Simulation summary

When Al2Ga3Y (P-3m1) is calculated with DFT-r2SCAN, the a-axis length is 4.520 angstrom, the c lattice constant is 6.262 angstrom, the density ρ is 5.276 g/cm3, the mean nearest-neighbour (NN) spacing is 2.743 angstrom and the minimum nearest-neighbour distance is 2.629 angstrom. When a (11-20) slab of PbCoRuO6 (P312) (7.6 Å film) is calculated with CHGNet 0.3.0 (machine-learned potential), the surface energy per unit area is 0.3 J m-2. When Cu_In in ε-In2S3 (1 in 12) is calculated with vdW-DF-C09, the total magnetization of the cell is 0.042 μ_B and the largest single-site spin moment (m_max) is 0.010 μ_B. When a (11-20) slab of ZnCuLa2Si2 (P-6m2) (4.2 Å film) is calculated with DFT-r2SCAN, the E_vac − EF is 3.2 eV. When Cu_Ge in L12 Fe3Ge (1 in 8) is calculated with r2SCAN+rVV10, the average DOS within approximately ±0.4 eV of the Fermi level is 0.477 states/eV per atom, the spin polarisation in the vicinity of the Fermi level is -8.67 % and the largest single-site spin moment (m_max) is 2.682 μ_B. We ran DFT-PBEsol on the (100) surface of GdIr2Si2 (I4/mmm) (4.0 Å film) (remark: not the ground state) and found that its theoretical bandgap energy is 0.0 eV. When a (001) slab of MgK2H3F (Immm) (13.3 Å film) is calculated with r2SCAN+D4, the surface energy per unit area is 0.2 J m-2. When GaRh3Sc2 (P-3m1) is calculated with rMS-RPBEl, the average DOS within approximately ±0.4 eV of the Fermi level is 0.265 states/eV per atom. When a sheet of SnInSe3 is calculated with DFT-r2SCAN, the ionization potential (IP) is 6.0 eV. We ran DFT-HSE06 on the (010) surface of MgCd2STe2 (Cm) (4.4 Å film) and found that its mean nearest-neighbour (NN) spacing is 2.533 angstrom, its separation of the film's two opposite outermost atomic planes is 3.080 angstrom and its minimum nearest-neighbour distance is 2.379 angstrom. We ran r2SCAN+SOC on B_C (next to 3 Ta and 3 V) in V2Ta3C5 (C2/m) (1 in 15) (remark: doubtful: it includes the strain energy of another functional's geometry) and found that its substitutional energy is 0.2 eV. We ran DFT-r2SCAN on CuZrGe (Pnma) and found that its a-axis length is 6.563 angstrom, its b lattice parameter is 3.992 angstrom, its c lattice constant is 7.380 angstrom, its density ρ is 7.811 g/cm3, its mean nearest-neighbour (NN) spacing is 2.542 angstrom and its minimum nearest-neighbour distance is 2.409 angstrom.